Simulation summary

gaseous TeMe(OtBu)⁻, doublet, anion of: (tert-butoxo)(methyl)tellurium
functional: ωB97X-D3(BJ)
Hirshfeld charge on the Te atom: -0.24 e
Hirshfeld charge on the methyl ligand: -0.16 e
Hirshfeld charge on the tert-butoxo ligand: -0.60 e
Hirshfeld spin population on the Te atom: 0.67
Hirshfeld spin population on the methyl ligand: 0.04
Hirshfeld spin population on the tert-butoxo ligand: 0.29